Calculated properties

Calculations on Si on B's site next to a vacancy of N in h-BN in P63/mmc (at the measured lattice, charge +1, spin 1/2, about C2 symmetry, nucleus: B with 3 N at 1.44 to 1.47 Å, 2.45 Å from the atom with the most spin, mean of 2 alike) with PBEsol on HSE06 geometries yield an a_iso(¹¹B) of 5.34 MHz, an axial part b of the boron-11 hyperfine tensor (where A∥ = a + 2b) of 0.94 MHz, a CQ(¹¹B) of 3.35 MHz and a N↑ − N↓ in the atom's Voronoi cell of 0.006 electrons.